Crystal & Space group & Functional & Result \\
\hline
tetragonal RuY2Sr & P4/mmm, No. 123 & r2SCAN & total DOS at the Fermi energy 0.16 per eV per atom; unenhanced Sommerfeld coefficient γ 1.48 mJ/(mol K²) \\
monoclinic SnRhY4 & C2/c, No. 15 & r2SCAN & total DOS at the Fermi energy 0.74 per eV per atom; unenhanced Sommerfeld coefficient γ 10.50 mJ/(mol K²) \\
tetragonal CoPrGe & P4/nmm, No. 129 & r2SCAN & total DOS at the Fermi energy 0.32 per eV per atom; unenhanced Sommerfeld coefficient γ 2.22 mJ/(mol K²) \\
Hf6CoGa2 & P-62m & r2SCAN & total DOS at the Fermi energy 1.07 per eV per atom \\
orthorhombic Al2La3Ge3 & Cmcm, No. 63 & r2SCAN & total DOS at the Fermi energy 0.40 per eV per atom; unenhanced Sommerfeld coefficient γ 7.52 mJ/(mol K²) \\
monoclinic PtBa6P2 & C2/m, No. 12 & r2SCAN+rVV10 & total DOS at the Fermi energy 0.31 per eV per atom; unenhanced Sommerfeld coefficient γ 6.48 mJ/(mol K²) \\
orthorhombic La4SbP2 & Cmcm, No. 63 & r2SCAN+rVV10 & total DOS at the Fermi energy 0.63 per eV per atom; unenhanced Sommerfeld coefficient γ 10.29 mJ/(mol K²) \\
Ba2SrIr & Cmmm & r2SCAN+rVV10 & total DOS at the Fermi energy 0.54 per eV per atom; unenhanced Sommerfeld coefficient γ 5.04 mJ/(mol K²); D(E_F) with spin-orbit interaction 0.54 per eV per atom \\
Ca5Ag & C2/m & r2SCAN & total DOS at the Fermi energy 0.82 per eV per atom; unenhanced Sommerfeld coefficient γ 11.58 mJ/(mol K²) \\
Cs3NaCa2F9 & P-3m1 & r2SCAN & total DOS at the Fermi energy 0.85 per eV per atom; unenhanced Sommerfeld coefficient γ 29.9 mJ/(mol K²) \\
Sr6PdN & C2/m & r2SCAN+rVV10 & total DOS at the Fermi energy 0.57 per eV per atom; unenhanced Sommerfeld coefficient γ 10.80 mJ/(mol K²) \\
W3Te2S4 & P3m1 & r2SCAN+rVV10 & total DOS at the Fermi energy 0.07 per eV per atom; unenhanced Sommerfeld coefficient γ 1.44 mJ/(mol K²) \\